| Formula | Symmetry | System | Method | Mean NN distance [Å] | Distance between the top and bottom atomic planes of the slab [Å] | Shortest interatomic distance [Å] |
|---|---|---|---|---|---|---|
| HfO2 | Pca21 | (100) face, thickness t = 10.5 Å | GGA-PBE | 2.023 | 10.30 | 1.978 |